1. VS2O8 (R3), F substituting for O (site 8 of 8), 1 in 24: r²SCAN+D3(BJ) calculated widest gap near the Fermi level 0.867 eV, calculated gap between filled and empty levels 0.213 eV